Computed values

PBEsol gives Fe6UGe6 [P6/mmm] a density of states N(E) averaged over approximately EF ± 0.4 eV of 1.281 states/eV per atom, a spin polarisation in the vicinity of the Fermi level of -9.74 %, a G_VRH of 68.96 GPa, an E_Hill of 181.2 GPa, a C11 of 264.0 GPa and a C12 of 129.9 GPa.

r2SCAN predicts that BiSrPbSbO6 [F-43m] has a hole eff. mass (directional harmonic avg.) of 0.631 m0.